Calculations on AgCs$_2$AsCl$_6$ (space group P4/mmm, No. 123) (pressure: 6 GPa) with DFT (LDA) (remark: doubtful) yield an electronic density of states near the Fermi level (within about 0.2 eV) of 0.117 states/eV per atom.
Calculations on MnW (space group R$\bar{3}$m, No. 166) with DFT-PBEsol (remark: not the ground state) yield an electronic density of states near the Fermi level (within about 0.2 eV) of 1.257 states/eV per atom, a mean magnitude of the group velocity on the Fermi surface of 3.765 10⁵ m/s, a spin polarization ratio near the Fermi energy of 9.49 %, a max. atomic spin moment m$_s$ of 1.142 μB and a relative total energy (Cmm2 phase taken as zero) of 233.9 meV per atom.
With DFT (LDA), we obtain for L12 Ir$_3$Nb an electronic density of states near the Fermi level (within about 0.2 eV) of 0.415 states/eV per atom and a mean magnitude of the group velocity on the Fermi surface of 5.906 10⁵ m/s.
With DFT-PBEsol, we obtain for BaAs$_2$ (space group P6/mmm, No. 191) an electronic density of states near the Fermi level (within about 0.2 eV) of 0.467 states/eV per atom and a mean magnitude of the group velocity on the Fermi surface of 4.460 10⁵ m/s.
With TPSS, we obtain for HfGeN$_2$ (space group P4/nmm, No. 129) an electronic density of states near the Fermi level (within about 0.2 eV) of 0.177 states/eV per atom.
Calculations on NiCoGeSi (space group P2$_1$, No. 4) with DFT-PBE yield an electronic density of states near the Fermi level (within about 0.2 eV) of 0.472 states/eV per atom.
With DFT (LDA), we obtain for TiMoN (space group R3m) (on the lattice of TiMoC) an electronic density of states near the Fermi level (within about 0.2 eV) of 0.595 states/eV per atom and a mean magnitude of the group velocity on the Fermi surface of 3.339 10⁵ m/s.
Calculations on MoWN$_2$ (space group P3m1, No. 156) (-2.4% isotropic strain within the (0001) plane) with DFT-PBE yield an electronic density of states near the Fermi level (within about 0.2 eV) of 0.350 states/eV per atom, a strain energy of 29.83 meV per atom and a half-trace of the in-plane stress tensor (compression negative) of -19.68 GPa.
With DFT-PBE, we obtain for CdSrPCl (space group Pmm2, No. 25) (remark: doubtful) an electronic density of states near the Fermi level (within about 0.2 eV) of 0.061 states/eV per atom.
Calculations on ZnMn$_3$N (space group Pm$\bar{3}$m, No. 221) (in the Ni$_3$ZnN lattice) with DFT-PBEsol yield an electronic density of states near the Fermi level (within about 0.2 eV) of 0.793 states/eV per atom, a spin polarization ratio near the Fermi energy of -17.63 % and a max. atomic spin moment m$_s$ of 1.317 μB. As measured, unstrained ZnMn3N (cubic, Pm-3m) has an ordered moment of 0.617 μB (for Mn, 4.2 K, Mn I site).
With DFT-PBEsol, we obtain for CdMgTe$_2$ (space group P4/mmm, No. 123) (uniaxially strained by -1.5% along [001]) an electronic density of states near the Fermi level (within about 0.2 eV) of 0.241 states/eV per atom, a mean magnitude of the group velocity on the Fermi surface of 4.303 10⁵ m/s, a strain energy of 1.557 meV per atom and a uniaxial stress σ (positive in tension) of -1.419 GPa.
Calculations on W$_2$NbTaC$_2$N$_2$ (space group Pmm2, No. 25) (+4.5% isotropic strain within the (001) plane) with DFT-PBEsol yield an electronic density of states near the Fermi level (within about 0.2 eV) of 0.090 states/eV per atom, a strain energy of 101.5 meV per atom and a half-trace of the in-plane stress tensor (compression negative) of 32.21 GPa.
Calculations on Co$_2$Si (space group P6$_3$/mmc, No. 194) (pressure: 6 GPa) with SCAN yield an electronic density of states near the Fermi level (within about 0.2 eV) of 0.681 states/eV per atom.
Calculations on ReMoS$_2$Te$_2$ (space group P$\bar{6}$m2, No. 187) with DFT (LDA) yield an electronic density of states near the Fermi level (within about 0.2 eV) of 0.377 states/eV per atom.
Calculations on 1T-TiSe$_2$ ((0001) plane strained biaxially by +1.6%, remaining dimensions unchanged) with DFT-PBEsol yield an electronic density of states near the Fermi level (within about 0.2 eV) of 0.303 states/eV per atom and a mean magnitude of the group velocity on the Fermi surface of 3.583 10⁵ m/s.
Calculations on TaC (space group F$\bar{4}$3m, No. 216) with optB86b-vdW yield an electronic density of states near the Fermi level (within about 0.2 eV) of 0.360 states/eV per atom, a mean magnitude of the group velocity on the Fermi surface of 6.942 10⁵ m/s, a Voigt–Reuss–Hill shear modulus of 79.90 GPa, an isotropic Young's modulus in the Voigt–Reuss–Hill (VRH) scheme of 214.9 GPa, a single-crystal elastic constant C11 of 328.9 GPa and a single-crystal elastic constant C12 of 181.9 GPa. In the lab, TaC (B1, Fm-3m) shows a shear modulus of 220 GPa (300 K). In the lab, TaC (Fm-3m) shows a Young's modulus of 560 GPa.
With r2SCAN+D3(BJ), we obtain for Cu2NBr (space group C2) (on the lattice of Cu2NCl) an electronic density of states near the Fermi level (within about 0.2 eV) of 0.408 states/eV per atom and a mean magnitude of the group velocity on the Fermi surface of 4.296 10⁵ m/s.
With DFT-r2SCAN, we obtain for MoRu (space group Cmmm, No. 65) an electronic density of states near the Fermi level (within about 0.2 eV) of 0.964 states/eV per atom.
Calculations on NiGeSe$_2$ (space group P4mm, No. 99) with r2SCAN+rVV10 (remark: doubtful) yield an electronic density of states near the Fermi level (within about 0.2 eV) of 0.269 states/eV per atom.
Calculations on InCu (space group P4/mmm, No. 123) with DFT-PBE yield an electronic density of states near the Fermi level (within about 0.2 eV) of 0.366 states/eV per atom.
Calculations on NiPdPt$_2$Si$_4$ (space group Pm, No. 6) ([100]–[010] shear strain: +3.6%) with DFT-PBEsol yield an electronic density of states near the Fermi level (within about 0.2 eV) of 0.262 states/eV per atom, a strain energy of 4.600 meV per atom and a shear stress component of 2.940 GPa.
Calculations on zinc-blende BiGa with DFT-r2SCAN yield an electronic density of states near the Fermi level (within about 0.2 eV) of 0.055 states/eV per atom.
With DFT-PBE, we obtain for CuGe$_2$SnTe$_5$ (space group P3m1, No. 156) an electronic density of states near the Fermi level (within about 0.2 eV) of 0.606 states/eV per atom.
With DFT-r2SCAN, we obtain for Al$_2$Cu (space group I4/mmm, No. 139) (+1.2% isotropic strain within the (001) plane) an electronic density of states near the Fermi level (within about 0.2 eV) of 0.342 states/eV per atom, a mean magnitude of the group velocity on the Fermi surface of 11.56 10⁵ m/s, a strain energy of 2.071 meV per atom and a half-trace of the in-plane stress tensor (compression negative) of 2.271 GPa.